Calculated properties

* orthorhombic TaCo3Al2 [No. 51]: MACE-MPA-0 (machine-learned potential) polycrystalline shear modulus in the Voigt-Reuss-Hill approximation 71.49 GPa, Young's modulus E in the Hill approximation 192.2 GPa, frequency of the highest optical mode at Γ in the computed cell 345.9 cm^-1